NbCsF<sub>3</sub> (space group Pm-3m); r2SCAN; crystallographic density D<sub>x</sub> 5.34 g cm⁻³; energy above the convex hull of competing phases 320 meV atom⁻¹; cohesive energy per atom 4.58 eV/atom